First-principles data

Within LAK on r2SCAN geometries, an O atom (bonded to 2 In and 2 Zn; 3.52 Å from the defect) at an O vacancy (charge 0; the missing O was bonded to 2 In and 2 Zn; nearest metals Zn at 1.6 Å, In at 1.7 Å, In at 2.4 Å, Zn at 2.4 Å and Zn at 3.7 Å) in amorphous In-Ga-Zn oxide (In:Ga:Zn = 2:1:3) (remark: such values missed their lab check; a learned potential made the glass; the sign means little, as η is near 1) is found to have an oxygen-17 quadrupolar coupling C_Q of -1.75 MHz.
Within r²SCAN, an O atom (bonded to 2 In and 2 Zn at 1.91 to 2.50 Å) in amorphous oxide with a metal composition of In:Ga:Zn = 5:1:3 (pristine structure from quench run 4) (remark: such values missed their lab check; a learned potential made the glass) is found to have an oxygen-17 quadrupolar coupling C_Q of -2.67 MHz and an electric-field-gradient (EFG) asymmetry η of 0.59.
Within r²SCAN, an O atom (neighbours Zn at 2.00 Å (which has 3 O), In at 2.06 Å (5 O), In at 2.11 Å (5 O); 2.92 Å from the defect) at an O vacancy (charge 0; the missing O was bonded to 3 In and 1 Zn; nearest metals Zn at 1.8 Å, In at 1.9 Å, In at 2.1 Å, In at 2.2 Å and In at 3.6 Å) in amorphous In-Ga-Zn oxide (In:Ga:Zn = 2:1:1) (remark: such values missed their lab check; a learned potential made the glass; includes a lasting rearrangement of the glass) is found to have an oxygen-17 quadrupolar coupling C_Q of 3.39 MHz and an electric-field-gradient (EFG) asymmetry η of 0.43.
Within HSE06 on r2SCAN geometries, an O atom (neighbours Ga at 1.90 Å (which has 4 O), Zn at 1.96 Å (4 O), Zn at 2.08 Å (3 O), In at 2.23 Å (5 O); 2.67 Å from the defect) at interstitial H (charge -1; as H on metal; nearest metals Zn at 1.6 Å, Zn at 1.7 Å, Ga at 3.0 Å, In at 3.1 Å and Zn at 3.1 Å) in amorphous InGaZnO4 of low density (5.24 g/cm³) (remark: such values missed their lab check; a learned potential made the glass; usually not the lowest form at this charge; includes a lasting rearrangement of the glass) is found to have an oxygen-17 quadrupolar coupling C_Q of 2.43 MHz and an electric-field-gradient (EFG) asymmetry η of 0.72.
Within r²SCAN, an O atom (bonded to 2 In and 2 Zn; 3.12 Å from the defect) at an O vacancy (charge +2; the missing O was bonded to 3 In and 1 Zn; nearest metals Zn at 1.7 Å, In at 2.6 Å, In at 2.7 Å, In at 2.8 Å and Zn at 3.2 Å) in amorphous In-Zn-O with In:Zn = 1:3 (remark: such values missed their lab check; a learned potential made the glass; includes a lasting rearrangement of the glass) is found to have an oxygen-17 quadrupolar coupling C_Q of 1.87 MHz and an electric-field-gradient (EFG) asymmetry η of 0.81.
Within HSE06 on r2SCAN geometries, an O atom (bonded to 2 Ga and 1 Zn at 1.85 to 1.95 Å) in amorphous oxide with a metal composition of In:Ga:Zn = 3:1:1 (pristine structure from quench run 4) (remark: such values missed their lab check; a learned potential made the glass) is found to have an oxygen-17 quadrupolar coupling C_Q of 4.40 MHz.
An O atom (bonded to 3 In and 1 Zn; 3.19 Å from the defect) at interstitial H (charge +1; as a hydroxyl; nearest metals Ga at 2.5 Å, In at 2.5 Å, In at 2.6 Å, Ga at 2.7 Å and In at 2.8 Å) in amorphous oxide with a metal composition of In:Ga:Zn = 4:2:3 was studied in LAK on r2SCAN geometries (remark: such values missed their lab check; a learned potential made the glass), where its oxygen-17 quadrupolar coupling C_Q equals 2.73 MHz.
Within r²SCAN, an O atom (bonded to 2 In and 2 Zn; 3.43 Å from the defect) at interstitial H (charge +1; as a hydroxyl; nearest metals Zn at 2.4 Å, Zn at 2.5 Å, In at 2.8 Å, Ga at 3.0 Å and In at 3.1 Å) in amorphous oxide with a metal composition of In:Ga:Zn = 2:1:2 (remark: such values missed their lab check; a learned potential made the glass) is found to have an oxygen-17 quadrupolar coupling C_Q of 2.81 MHz and an electric-field-gradient (EFG) asymmetry η of 0.39.